Ga4Pd2Mg (P42/mnm, tetragonal) by r2SCAN -> average Bader volume of Mg 6.7 Å3, average Bader volume of Pd 21.8 Å3, average Bader volume of Ga 16.8 Å3